Calculated properties

According to r²SCAN, Pd6InGa [P4/mmm] (remark: metallic, and in good metals electrons carry most of the heat) has a Pugh's ratio B/G of 4.62, a longitudinal speed of sound of 4.40 km s⁻¹, a shear wave velocity of 1.81 km s⁻¹, a v$_m$ of 2.04 km s⁻¹, a Debye temperature of 245 K and a minimum lattice thermal conductivity of 0.72 W m⁻¹ K⁻¹. At the r²SCAN level, BaV$_2$SiO$_8$ [C2/m, monoclinic] shows a Pugh's ratio B/G of 1.67, a longitudinal speed of sound of 5.55 km s⁻¹, a shear wave velocity of 3.20 km s⁻¹, a v$_m$ of 3.56 km s⁻¹, a Debye temperature of 438 K and a minimum lattice thermal conductivity of 1.1 W m⁻¹ K⁻¹. According to r²SCAN+rVV10, LaYIn$_2$Se$_4$ [P2/m, monoclinic] has a Pugh's ratio B/G of 1.81, a longitudinal speed of sound of 3.59 km s⁻¹, a shear wave velocity of 2.03 km s⁻¹, a v$_m$ of 2.25 km s⁻¹, a Debye temperature of 217 K and a minimum lattice thermal conductivity of 0.44 W m⁻¹ K⁻¹. According to r²SCAN+rVV10, CsSmCdSe$_3$ [Cmcm, orthorhombic] has a Pugh's ratio B/G of 1.53, a longitudinal speed of sound of 2.99 km s⁻¹, a shear wave velocity of 1.77 km s⁻¹, a v$_m$ of 1.96 km s⁻¹, a Debye temperature of 184 K and a minimum lattice thermal conductivity of 0.36 W m⁻¹ K⁻¹.